{"formula": "copper gold gallium telluride CuAuGa2Te4", "sg": "I-4", "xc": "r²SCAN+rVV10", "mean atomic volume [Å3/atom]": 28.2}